crystal  space group  functional  result
RhIr2Sn4  C2/m  r²SCAN  field gradient Vzz (Rh) -3.43 ×10²¹ V/m²; field gradient's asymmetry (Rh) 0.85
ScMnCu4Ga2  P4/mmm, no. 123  r²SCAN  field gradient Vzz (Sc) -0.71 ×10²¹ V/m²; field gradient's asymmetry (Sc) 0.00; quadrupole coupling size (Sc) 3.79 MHz; highest NQR line (Sc) 0.811 MHz; field gradient Vzz (Mn) 1.10 ×10²¹ V/m²; field gradient's asymmetry (Mn) 0.00
Sr3Au4Ga2  C2/m, no. 12  r²SCAN  field gradient Vzz (Ga) 6.75 ×10²¹ V/m²; field gradient's asymmetry (Ga) 0.29; quadrupole coupling size (Ga) 27.9 MHz; highest NQR line (Ga) 14.1 MHz
SrCr2(SeO3)4  P2/m, no. 10  r2SCAN+U  field gradient Vzz (Sr) 2.59 ×10²¹ V/m²; field gradient's asymmetry (Sr) 0.91; quadrupole coupling size (Sr) 19.1 MHz; highest NQR line (Sr) 2.96 MHz
Cs2NpBr6  Fm-3m, no. 225  r2SCAN+U  field gradient Vzz (Cs) 0.00 ×10²¹ V/m²; field gradient Vzz (Br) 7.96 ×10²¹ V/m²; field gradient's asymmetry (Br) 0.00; quadrupole coupling size (Br) 59.4 MHz; highest NQR line (Br) 29.7 MHz
Y3MgAl  Cmcm, no. 63  r²SCAN  field gradient Vzz (Mg) -0.09 ×10²¹ V/m²; field gradient's asymmetry (Mg) 0.62; quadrupole coupling size (Mg) 0.447 MHz; highest NQR line (Mg) 0.126 MHz; field gradient Vzz (Al) -0.08 ×10²¹ V/m²; field gradient's asymmetry (Al) 0.32
CuRuO4  Pnc2, no. 30  r2SCAN+U  field gradient Vzz (Cu) 13.6 ×10²¹ V/m²; field gradient's asymmetry (Cu) 0.18; quadrupole coupling size (Cu) 72.3 MHz; highest NQR line (Cu) 36.3 MHz; field gradient Vzz (Ru) -13.3 ×10²¹ V/m²; field gradient's asymmetry (Ru) 0.17
Ag8CuF6  P-1  r²SCAN  field gradient Vzz (Cu) -20.8 ×10²¹ V/m²; field gradient's asymmetry (Cu) 0.03; quadrupole coupling size (Cu) 111 MHz; highest NQR line (Cu) 55.4 MHz